Computed values

AuAgSbTe3 in P2_1/m by HSE06 → computed band-gap energy (incl. SOC) 0.00 eV
K3CmSb2O6 in P-3m1 by r2SCAN → computed band-gap energy (incl. SOC) 2.20 eV
K4MnSc3Te8 in R-3m by r²SCAN+rVV10 → computed band-gap energy (incl. SOC) 0.00 eV
CuPtPd2 in Cmmm by r2SCAN → computed band-gap energy (incl. SOC) 0.00 eV
AlAu3Ba2 in Pmm2 by r2SCAN → computed band-gap energy (incl. SOC) 0.00 eV
Sn4Zn3IrBa2 in P-4m2 by r2SCAN → computed band-gap energy (incl. SOC) 0.00 eV
CuY8Te4Se3 in R-3m by r²SCAN+rVV10 → computed band-gap energy (incl. SOC) 0.00 eV
IrLa2CaBa in P4/mmm by r2SCAN → computed band-gap energy (incl. SOC) 0.00 eV